Computed values

## LaCu₂Ge₂ (I4/mmm)
r2SCAN meta-GGA results
closest Cu–Ge contact distance: 2.46 angstrom
closest La–Ge contact distance: 3.25 angstrom

## RbOsO₄F (C2/m)
r2SCAN meta-GGA results
closest Os–O contact distance: 1.71 angstrom
closest Os–F contact distance: 2.12 angstrom
closest Rb–F contact distance: 2.68 angstrom

## PbZnMnF₆ (P3̄1c)
r2SCAN+U results
closest Zn–F contact distance: 2.03 angstrom
closest Mn–F contact distance: 2.12 angstrom
closest Pb–F contact distance: 2.48 angstrom

## K₂In₂SnO₆ (C2/m)
r2SCAN meta-GGA results
closest Sn–O contact distance: 2.09 angstrom
closest In–O contact distance: 2.19 angstrom
closest K–O contact distance: 2.74 angstrom